Simulation summary

According to r2SCAN+SOC, a cadmium-for-silver substitution in Ag₂HgGeSe₃Te in Cm, No. 8 (1 of 8 replaced) (remark: doubtful: it includes the strain energy of another functional's geometry) has a ΔE_sub of -0.59 eV.
According to r2SCAN+SOC, a bromine-for-tellurium substitution (site 2 of 2) in Pd₁₃Te₃ in Fd3̄m, No. 227 (1 of 6 replaced) (remark: doubtful: it includes the strain energy of another functional's geometry) has a ΔE_sub of 1.62 eV.
According to optB88-vdW, a germanium-for-aluminum substitution (13-fold site) in Rh₂CuAl₈ in C2/m, No. 12 (1 of 24 replaced) (remark: doubtful: it includes the strain energy of another functional's geometry) has a ΔE_sub of 0.64 eV.
At the vdW-DF2 level, a selenium-for-arsenic substitution (site 1 of 3) in In₈N₃As₅ in Pmm2, No. 25 (1 of 10 replaced) (remark: doubtful: it includes the strain energy of another functional's geometry) shows a ΔE_sub of -0.91 eV.
At the PET-MAD-S 1.6 (machine-learned potential) level, Nb substituting for Ta in TaW2Mo in P4/mmm (1 in 8) shows a ΔE_sub of 0.18 eV.
According to r2SCAN+rVV10, a germanium-for-gallium substitution in Ta₄ZnGaC₂ in P6̄m2, No. 187 (1 of 4 replaced) (remark: doubtful) has a ΔE_sub of 0.30 eV.
At the N12 level, a phosphorus-for-germanium substitution in α-quartz germanium dioxide in P3₁21, No. 152 (1 of 9 replaced) (remark: doubtful: it includes the strain energy of another functional's geometry) shows a ΔE_sub of 0.07 eV.
According to GGA-PBEsol, Mo substituting for Cd in Cu2CdGeTe4 in I-42m (1 in 5) (remark: doubtful) has a ΔE_sub of 2.43 eV.
According to GAM, Ru substituting for Al (next to 8 Al and 3 Mn) in gamma2-Mn5Al8 in R3m (1 in 16) (remark: doubtful: it includes the strain energy of another functional's geometry) has a ΔE_sub of -1.35 eV.
At the AM05 level, a nickel-for-copper substitution in Ti₂CoCu in Fm3̄m, No. 225 (1 of 8 replaced) (remark: doubtful: it includes the strain energy of another functional's geometry) shows a ΔE_sub of -0.69 eV.
At the r2SCAN+rVV10 level, a lithium-for-silver substitution (site 13 of 17) in Ag₁₇Cu₃ in P1, No. 1 (1 of 34 replaced) shows a ΔE_sub of -0.40 eV.
According to r2SCAN+SOC, a gold-for-platinum substitution (site 1 of 5) in NbPt₁₂Zn₃ in P4/mmm, No. 123 (1 of 24 replaced) (remark: doubtful: it includes the strain energy of another functional's geometry) has a ΔE_sub of 0.93 eV.